DFT results

Within DD-RSH-CAM, alpha-AlF3 (R-3c) is found to have a theoretical DD-RSH-CAM minimum direct gap minus fundamental gap of 0.00 eV. Ga$_{3}$AsS$_{3}$ (#160) was studied in DD-RSH-CAM with spin-orbit coupling, where its theoretical DD-RSH-CAM minimum direct gap minus fundamental gap equals 0.02 eV. K2TaAsO6 (Fm-3m) was studied in DD-RSH-CAM with spin-orbit coupling, where its theoretical DD-RSH-CAM minimum direct gap minus fundamental gap equals 0.05 eV. ZnTiN$_{2}$ (#156) was studied in DD-RSH-CAM with spin-orbit coupling, where its theoretical DD-RSH-CAM minimum direct gap minus fundamental gap equals 0.42 eV. Within DD-RSH-CAM with spin-orbit coupling, Cu$_{2}$Al$_{2}$Te$_{3}$Se (#5) is found to have a theoretical DD-RSH-CAM minimum direct gap minus fundamental gap of 0.00 eV. Ge$_{3}$SiS$_{8}$ (#9) was studied in DD-RSH-CAM with spin-orbit coupling, where its theoretical DD-RSH-CAM minimum direct gap minus fundamental gap equals 0.01 eV. Within DD-RSH-CAM with spin-orbit coupling, Hg2Ga4GeSiP8 (Pm) is found to have a theoretical DD-RSH-CAM minimum direct gap minus fundamental gap of 0.00 eV. Within DD-RSH-CAM with spin-orbit coupling, MgCd$_{3}$Ge$_{2}$Te$_{3}$Se$_{3}$ (#160) is found to have a theoretical DD-RSH-CAM minimum direct gap minus fundamental gap of 0.16 eV. Ta(AsO$_{3}$)(TeO$_{3}$) (#4) was studied in DD-RSH-CAM with spin-orbit coupling, where its theoretical DD-RSH-CAM minimum direct gap minus fundamental gap equals 0.05 eV. KZnAs (#194) was studied in DD-RSH-CAM with spin-orbit coupling, where its theoretical DD-RSH-CAM minimum direct gap minus fundamental gap equals 0.00 eV. Within DD-RSH-CAM with spin-orbit coupling, Be$_{3}$TeSe$_{2}$ (#44) is found to have a theoretical DD-RSH-CAM minimum direct gap minus fundamental gap of 0.16 eV. Within DD-RSH-CAM with spin-orbit coupling, TiNbO$_{3}$N (#4) is found to have a theoretical DD-RSH-CAM minimum direct gap minus fundamental gap of 0.17 eV. Ge3Si (Pmc21) was studied in DD-RSH-CAM with spin-orbit coupling, where its theoretical DD-RSH-CAM minimum direct gap minus fundamental gap equals 0.03 eV. Within DD-RSH-CAM with spin-orbit coupling, Be$_{2}$SeS (#112) is found to have a theoretical DD-RSH-CAM minimum direct gap minus fundamental gap of 0.00 eV. Cu2GaAlSe4 (I-4) was studied in DD-RSH-CAM with spin-orbit coupling, where its theoretical DD-RSH-CAM minimum direct gap minus fundamental gap equals 0.00 eV. Within DD-RSH-CAM with spin-orbit coupling, La$_{2}$ScAlO$_{6}$ (#14) is found to have a theoretical DD-RSH-CAM minimum direct gap minus fundamental gap of 0.00 eV. MgHgSi$_{2}$As$_{4}$ (#82) was studied in DD-RSH-CAM with spin-orbit coupling, where its theoretical DD-RSH-CAM minimum direct gap minus fundamental gap equals 0.00 eV. CuAl$_{2}$Si$_{2}$As$_{5}$ (#1) was studied in DD-RSH-CAM with spin-orbit coupling, where its theoretical DD-RSH-CAM minimum direct gap minus fundamental gap equals 0.05 eV. Within DD-RSH-CAM, Mg$_{5}$Al$_{6}$O$_{14}$ (#2) is found to have a theoretical DD-RSH-CAM minimum direct gap minus fundamental gap of 0.01 eV. GaAlO3 (Cc) was studied in DD-RSH-CAM with spin-orbit coupling, where its theoretical DD-RSH-CAM minimum direct gap minus fundamental gap equals 0.00 eV. GeS (Cmc21) was studied in DD-RSH-CAM with spin-orbit coupling, where its theoretical DD-RSH-CAM minimum direct gap minus fundamental gap equals 0.00 eV. SrSnV$_{2}$WO$_{11}$ (#9) was studied in DD-RSH-CAM with spin-orbit coupling, where its theoretical DD-RSH-CAM minimum direct gap minus fundamental gap equals 0.08 eV. Within DD-RSH-CAM with spin-orbit coupling, stannite-type CuZn$_{2}$GaSe$_{4}$ is found to have a theoretical DD-RSH-CAM minimum direct gap minus fundamental gap of 0.00 eV. Within DD-RSH-CAM with spin-orbit coupling, HfSnO$_{4}$ (#7) is found to have a theoretical DD-RSH-CAM minimum direct gap minus fundamental gap of 0.08 eV. BeSn(PO$_{4}$)$_{2}$ (#5) was studied in DD-RSH-CAM with spin-orbit coupling, where its theoretical DD-RSH-CAM minimum direct gap minus fundamental gap equals 0.06 eV. BeSiO3 (Ibam) was studied in DD-RSH-CAM, where its theoretical DD-RSH-CAM minimum direct gap minus fundamental gap equals 0.18 eV. V$_{2}$O$_{3}$(SeO$_{3}$)$_{2}$ (#14) was studied in DD-RSH-CAM with spin-orbit coupling, where its theoretical DD-RSH-CAM minimum direct gap minus fundamental gap equals 0.00 eV. BiAsO$_{3}$ (#4) was studied in DD-RSH-CAM with spin-orbit coupling, where its theoretical DD-RSH-CAM minimum direct gap minus fundamental gap equals 0.05 eV. NaSi$_{2}$As$_{3}$ (#9) was studied in DD-RSH-CAM with spin-orbit coupling, where its theoretical DD-RSH-CAM minimum direct gap minus fundamental gap equals 0.02 eV. Within DD-RSH-CAM, TiV$_{2}$O$_{7}$ (#205) is found to have a theoretical DD-RSH-CAM minimum direct gap minus fundamental gap of 0.01 eV. LiAlSi$_{2}$As$_{4}$ (#82) was studied in DD-RSH-CAM with spin-orbit coupling, where its theoretical DD-RSH-CAM minimum direct gap minus fundamental gap equals 0.00 eV. Within DD-RSH-CAM with spin-orbit coupling, HgZn3BeSe5 (P1) is found to have a theoretical DD-RSH-CAM minimum direct gap minus fundamental gap of 0.00 eV.